Calculated properties

When the formation of [Ga(C3H6NO2)(H2O)4]²⁺ and 2 H2O from [Ga(H2O)6]³⁺ and C3H6NO2⁻ in aqueous solution (ligand, in any protonation state: L-alaninate) is calculated with DLPNO-CCSD(T)/CBS//B3LYP-D4 plus ωB97M-V/SMD solvation with no outer waters (remark: the same calculation in ωB97M-V/SMD missed its lab check; the method's mean absolute error on like measurements is 9.5 log units), the log10 of the binding constant at 25 °C is 24.5. We ran harmonic transition-state theory on rev-vdW-DF2 on CH3C(CH)(CH3)NH2* → CH3C(CH)CH3* + NH2* on Cu(111) (remark: this method missed its lab check on barriers) and found that its log10 of the forward rate constant in s⁻¹ (200 °C) is 2.1, its log10 of the forward rate constant in s⁻¹ (300 °C) is 4.2, its log10 of the forward rate constant in s⁻¹ (400 °C) is 5.6 and its log10 of the backward rate constant in s⁻¹ (300 °C, per site at unit coverages) is 3.7. We ran CCSD(T)//ωB97X-D3(BJ) on the metathesis reaction TaBr5 + AlH3 → TaHBr4 + AlH2Br in the gas phase (remark: not checked against measurements) and found that its reaction enthalpy at 298 K is -47.9 kJ/mol. When the reaction HBr(g) → HBr(surface, split or whole) on surface of amorphous HfO2, initially clean, with HBr adsorbed at an areal density of 2.5 nm⁻² (periodic surface cell, 1.20 nm² in area) is calculated with rev-vdW-DF2//r2SCAN+rVV10 (remark: not checked against measurements; a rebuilt layer, which a real surface needn't reach; one patch of a glass that a learned potential made), the mean reaction energy (from zero up to this coverage) is -1.85 eV and the mean reaction energy (from 0.8 per nm² up to this coverage) is -1.56 eV.